Relaxed structures from a DFT study of atomic H adsorbed on Si-terminated NbSi2(10-12) precovered with 7.8 CH3 per nm²

They can include metastable forms and reference structures, such as a clean host or a free molecule. Learned potentials proposed many of the starting structures, and made any amorphous part.

A slab (C12H37Nb27Si60), relaxed in rev-vdW-DF2 with the first 45 atoms held:
136
Lattice="14.3393 0 0 -4.658 10.7008 0 0 0 25" pbc="T T F"
Si 10.837 1.617 6
Si 6.56 2.243 6.037
Si -0.275 5.184 6
Si 9.787 5.81 6.037
Si 2.952 8.751 6
Si -1.325 9.377 6.037
Si 13.782 0.504 6.487
Si 2.67 4.071 6.487
Si 5.897 7.638 6.487
Nb 8.364 0.541 6.881
Si 4.105 1.081 6.863
Nb 11.592 4.108 6.881
Si 7.332 4.648 6.863
Nb 0.479 7.674 6.881
Si 10.559 8.215 6.863
Nb 0.284 2.986 7.313
Nb 3.511 6.553 7.313
Nb 6.738 10.12 7.313
Nb 1.702 0.082 7.744
Nb 4.929 3.648 7.744
Nb 8.156 7.215 7.744
Si 9.119 3.031 7.763
Si -1.993 6.598 7.763
Si 1.234 10.165 7.763
Si 12.238 1.901 8.138
Si 1.126 5.468 8.138
Si 4.353 9.035 8.138
Si 6.803 2.023 8.588
Si 2.526 2.649 8.626
Si 10.03 5.59 8.588
Si 5.753 6.216 8.626
Si -1.082 9.157 8.588
Si 8.981 9.783 8.626
Si 9.748 0.911 9.076
Si -1.364 4.478 9.076
Si 1.863 8.045 9.076
Nb 4.331 0.947 9.47
Si 0.071 1.487 9.451
Nb 7.558 4.514 9.47
Si 3.298 5.054 9.451
Nb 10.785 8.081 9.47
Si 6.525 8.621 9.451
Nb 10.589 3.393 9.901
Nb -0.523 6.96 9.901
Nb 2.704 10.526 9.901
Si 5.1 3.435 10.319
Nb 0.902 4.077 10.285
Si 8.304 7.029 10.328
Nb 4.123 7.62 10.291
Si -2.827 10.578 10.331
Nb 12.022 0.515 10.396
Si 8.201 2.299 10.667
Si 11.444 5.847 10.711
Si 0.313 9.429 10.685
Si 12.856 3.102 11.098
Si 1.727 6.642 11.128
Si 2.735 2.438 11.215
Si 5.961 5.97 11.254
Si 4.962 10.17 11.271
Si 9.098 9.601 11.46
Si 5.683 1.334 11.79
Si 8.925 4.915 11.778
Si -2.222 8.492 11.789
Nb 0.332 1.453 11.962
Si 10.348 1.88 12.048
Nb 3.51 4.962 11.976
Nb 6.692 8.378 11.996
Si -0.679 5.43 12.125
Si 2.49 9.04 12.135
Nb 3.349 0.217 12.385
Nb 6.595 3.738 12.434
Nb 9.808 7.3 12.409
Nb 7.943 0.876 12.785
Si 1.226 3.995 12.846
Nb 11.29 4.324 12.839
Nb 0.072 7.936 12.774
Si 4.144 7.439 12.897
Si 4.179 2.751 13.175
Si 12.402 1.476 13.259
Si -3.657 9.994 13.315
Si 7.501 6.326 13.412
Si 8.916 3.142 13.527
Si -2.203 6.715 13.54
Si 0.991 10.217 13.619
Si 1.975 6.359 13.758
H 6.822 9.176 13.793
Si -0.767 3.476 13.983
H 9.621 0.455 14.178
Si 5.418 8.719 14.404
H 3.113 0.716 14.538
H 6.2 4.099 14.462
C 6.475 5.19 14.632
H 9.682 7.618 14.552
H 3.445 10.156 14.569
C 3.434 1.797 14.671
H 5.491 5.648 14.812
C 8.799 6.965 14.786
C 4.516 10.337 14.792
H -0.202 7.911 14.875
C 12.088 0.813 15.047
H 2.516 2.313 14.989
H 10.8 4.424 14.952
C -1.212 7.394 15.04
C 9.893 3.741 15.068
H 7.4 10.419 15.065
C -3.93 9.931 15.22
H 8.155 7.643 15.362
H 11.174 1.194 15.515
H 4.156 1.768 15.499
H 9.201 6.197 15.454
H 9.372 9.679 15.474
C 1.239 10.511 15.516
H 0.943 0.231 15.627
H 10.256 2.874 15.635
H 7.041 5.13 15.574
C 2.323 6.077 15.63
H -1.783 8.127 15.621
H 12.942 1.119 15.662
H 9.226 4.323 15.717
H -0.953 6.542 15.686
H -3.28 9.208 15.73
H 6.336 0.784 15.785
H 2.987 5.214 15.797
H 4.582 10.671 15.838
C -0.435 3.464 15.869
H 1.89 9.715 15.913
H 2.81 6.978 16.035
H 0.263 10.414 16.016
H 0.291 2.687 16.157
H -0.015 4.435 16.168
H 1.393 5.924 16.197
C 5.751 8.085 16.16
H 6.212 7.1 16.263
H -1.365 3.304 16.436
H 4.784 8.066 16.688
H 6.384 8.826 16.679

A slab (C12H37Nb27Si60), relaxed in rev-vdW-DF2 with the first 45 atoms held:
136
Lattice="14.3393 0 0 -4.658 10.7008 0 0 0 25" pbc="T T F"
Si 10.837 1.617 6
Si 6.56 2.243 6.037
Si -0.275 5.184 6
Si 9.787 5.81 6.037
Si 2.952 8.751 6
Si -1.325 9.377 6.037
Si 13.782 0.504 6.487
Si 2.67 4.071 6.487
Si 5.897 7.638 6.487
Nb 8.364 0.541 6.881
Si 4.105 1.081 6.863
Nb 11.592 4.108 6.881
Si 7.332 4.648 6.863
Nb 0.479 7.674 6.881
Si 10.559 8.215 6.863
Nb 0.284 2.986 7.313
Nb 3.511 6.553 7.313
Nb 6.738 10.12 7.313
Nb 1.702 0.082 7.744
Nb 4.929 3.648 7.744
Nb 8.156 7.215 7.744
Si 9.119 3.031 7.763
Si -1.993 6.598 7.763
Si 1.234 10.165 7.763
Si 12.238 1.901 8.138
Si 1.126 5.468 8.138
Si 4.353 9.035 8.138
Si 6.803 2.023 8.588
Si 2.526 2.649 8.626
Si 10.03 5.59 8.588
Si 5.753 6.216 8.626
Si -1.082 9.157 8.588
Si 8.981 9.783 8.626
Si 9.748 0.911 9.076
Si -1.364 4.478 9.076
Si 1.863 8.045 9.076
Nb 4.331 0.947 9.47
Si 0.071 1.487 9.451
Nb 7.558 4.514 9.47
Si 3.298 5.054 9.451
Nb 10.785 8.081 9.47
Si 6.525 8.621 9.451
Nb 10.589 3.393 9.901
Nb -0.523 6.96 9.901
Nb 2.704 10.526 9.901
Si 5.095 3.427 10.314
Nb 0.904 4.08 10.285
Si 8.327 7.036 10.343
Nb 4.13 7.627 10.3
Si -2.832 10.568 10.337
Nb 12.025 0.512 10.4
Si 8.199 2.297 10.67
Si 11.441 5.855 10.715
Si 0.306 9.428 10.686
Si 12.857 3.106 11.098
Si 1.728 6.646 11.13
Si 2.736 2.441 11.217
Si 5.937 5.959 11.224
Si 4.951 10.188 11.27
Si 9.105 9.592 11.49
Si 5.683 1.327 11.791
Si 8.955 4.895 11.768
Si -2.259 8.495 11.838
Nb 0.334 1.458 11.957
Si 10.348 1.874 12.05
Nb 3.511 4.967 11.978
Nb 6.675 8.411 11.976
Si -0.676 5.434 12.124
Si 2.487 9.044 12.139
Nb 3.35 0.221 12.383
Nb 6.593 3.736 12.414
Nb 9.768 7.282 12.549
Nb 7.939 0.882 12.798
Si 1.229 3.999 12.845
Nb 11.291 4.321 12.838
Nb 0.068 7.939 12.773
Si 4.15 7.454 12.911
Si 4.193 2.765 13.173
Si 7.374 6.235 13.161
Si 12.408 1.463 13.259
Si -3.651 10.034 13.351
Si 8.929 3.146 13.531
Si -2.199 6.699 13.546
Si 0.983 10.214 13.619
H 6.816 9.236 13.749
Si 1.982 6.374 13.765
Si -0.767 3.476 13.975
H 9.6 0.45 14.216
Si 5.458 8.729 14.41
H 6.339 4.141 14.503
H 3.147 0.748 14.55
C 6.609 5.242 14.628
H 3.442 10.114 14.564
C 3.457 1.829 14.678
C 4.503 10.314 14.812
H 10.846 4.428 14.925
H 5.651 5.698 14.915
C 9.443 7.31 14.881
H -0.254 7.948 14.888
C 12.106 0.796 15.047
H 2.538 2.344 14.995
C 9.91 3.784 15.054
C -1.239 7.39 15.051
H 8.662 8.054 15.102
H 7.508 10.402 15.078
H 9.106 6.358 15.314
C -3.782 10.187 15.264
H 0.924 0.561 15.49
H 11.159 1.115 15.496
H 4.18 1.812 15.505
H 7.289 5.229 15.492
H 10.331 7.599 15.459
C 1.249 10.543 15.507
C 2.347 6.091 15.633
H -1.854 8.102 15.616
H 12.923 1.171 15.674
H 10.238 2.931 15.664
H 9.273 4.435 15.668
H -0.956 6.556 15.709
H 9.63 9.782 15.683
H 6.362 0.815 15.757
H 3.088 5.291 15.787
H -2.937 9.702 15.776
C -0.451 3.499 15.863
H 1.888 9.745 15.917
H 4.544 10.634 15.864
H 0.273 10.473 16.012
H -0.091 4.497 16.148
H 2.746 7.028 16.055
H 6.767 7.355 16.117
C 5.938 8.069 16.117
H 0.314 2.77 16.173
H 1.435 5.841 16.195
H -1.376 3.299 16.424
H 5.067 7.6 16.602
H 6.235 8.934 16.732

A slab (C12H36Nb27Si60), relaxed in rev-vdW-DF2 with the first 45 atoms held:
135
Lattice="14.3393 0 0 -4.658 10.7008 0 0 0 25" pbc="T T F"
Si 10.837 1.617 6
Si 6.56 2.243 6.037
Si -0.275 5.184 6
Si 9.787 5.81 6.037
Si 2.952 8.751 6
Si -1.325 9.377 6.037
Si 13.782 0.504 6.487
Si 2.67 4.071 6.487
Si 5.897 7.638 6.487
Nb 8.364 0.541 6.881
Si 4.105 1.081 6.863
Nb 11.592 4.108 6.881
Si 7.332 4.648 6.863
Nb 0.479 7.674 6.881
Si 10.559 8.215 6.863
Nb 0.284 2.986 7.313
Nb 3.511 6.553 7.313
Nb 6.738 10.12 7.313
Nb 1.702 0.082 7.744
Nb 4.929 3.648 7.744
Nb 8.156 7.215 7.744
Si 9.119 3.031 7.763
Si -1.993 6.598 7.763
Si 1.234 10.165 7.763
Si 12.238 1.901 8.138
Si 1.126 5.468 8.138
Si 4.353 9.035 8.138
Si 6.803 2.023 8.588
Si 2.526 2.649 8.626
Si 10.03 5.59 8.588
Si 5.753 6.216 8.626
Si -1.082 9.157 8.588
Si 8.981 9.783 8.626
Si 9.748 0.911 9.076
Si -1.364 4.478 9.076
Si 1.863 8.045 9.076
Nb 4.331 0.947 9.47
Si 0.071 1.487 9.451
Nb 7.558 4.514 9.47
Si 3.298 5.054 9.451
Nb 10.785 8.081 9.47
Si 6.525 8.621 9.451
Nb 10.589 3.393 9.901
Nb -0.523 6.96 9.901
Nb 2.704 10.526 9.901
Si 5.098 3.441 10.32
Nb 0.904 4.074 10.284
Si 8.315 7.022 10.331
Nb 4.117 7.613 10.283
Si -2.822 10.577 10.329
Nb 12.024 0.502 10.403
Si 8.198 2.3 10.673
Si 11.442 5.845 10.712
Si 0.315 9.427 10.686
Si 12.858 3.102 11.097
Si 1.725 6.64 11.13
Si 2.74 2.442 11.219
Si 5.959 5.991 11.283
Si 4.962 10.169 11.278
Si 9.12 9.605 11.447
Si 5.689 1.335 11.787
Si 8.921 4.919 11.788
Si -2.224 8.492 11.797
Nb 0.344 1.456 11.957
Si 10.341 1.875 12.04
Nb 3.508 4.961 11.972
Nb 6.711 8.402 12.008
Si -0.683 5.425 12.119
Si 2.499 9.025 12.129
Nb 3.352 0.219 12.381
Nb 6.594 3.741 12.428
Nb 9.804 7.301 12.414
Nb 7.945 0.866 12.792
Si 1.221 4.013 12.848
Nb 11.29 4.313 12.836
Nb 0.071 7.933 12.774
Si 4.157 7.434 12.915
Si 12.399 1.428 13.224
Si 4.188 2.757 13.177
Si -3.651 10.004 13.315
Si 8.917 3.133 13.53
Si 7.517 6.386 13.454
Si -2.195 6.698 13.537
Si 0.993 10.211 13.604
Si 2.008 6.385 13.758
Si -0.772 3.426 13.969
H 9.622 0.444 14.179
Si 5.636 8.739 14.342
H 6.214 4.141 14.44
H 3.126 0.724 14.543
H 3.515 10.007 14.451
C 6.495 5.227 14.639
H 9.731 7.614 14.582
C 3.434 1.809 14.672
C 4.548 10.28 14.744
H 5.514 5.688 14.823
C 8.857 6.953 14.815
H -0.215 7.919 14.881
H 7.424 10.296 14.883
C 12.112 0.693 14.976
H 2.509 2.32 14.979
H 10.821 4.385 14.956
C -1.202 7.358 15.043
C 9.914 3.701 15.07
C -3.881 9.941 15.225
H 9.266 6.157 15.444
H 8.219 7.612 15.42
H 11.2 1.033 15.479
H 4.149 1.794 15.506
H 9.453 9.615 15.519
C 1.308 10.588 15.474
H 0.933 0.259 15.614
H 12.973 0.955 15.601
H 10.285 2.816 15.604
H 7.05 5.138 15.586
C 2.329 6.086 15.629
H 6.428 0.865 15.685
H 9.26 4.268 15.746
H -0.907 6.494 15.657
H -1.789 8.05 15.657
H -3.155 9.28 15.716
H 3.07 5.288 15.792
H 4.525 10.585 15.802
C -0.448 3.379 15.855
H 1.96 9.802 15.884
H 0.346 10.533 16.007
H 0.309 2.628 16.13
H 2.715 7.019 16.072
C 5.759 8.082 16.144
H -0.075 4.36 16.184
H 1.404 5.823 16.164
H 6.276 7.132 16.302
H -1.373 3.164 16.411
H 4.749 7.999 16.578
H 6.292 8.858 16.722
